{"formula": "amorphous InGaZnO4", "case": "O atom (bonded to 1 In and 3 Zn; 2.53 Å from the defect) at interstitial H (charge +1; as a hydroxyl; nearest metals Zn at 2.4 Å, Zn at 2.5 Å, Zn at 2.5 Å, In at 2.7 Å and Ga at 2.9 Å)", "xc": "r2SCAN meta-GGA", "remark": "not checked against measurements; a learned potential made the glass; without the cell's charged background, about 0.2 eV higher per unit of positive charge; with the core hole its sign may differ", "initial-state contribution to the O 1s binding energy shift from the average over O atoms in the defect-free film [eV]": 0.02, "O 1s binding energy shift in the initial-state approximation, relative to the same atom without the defect [eV]": 0.34}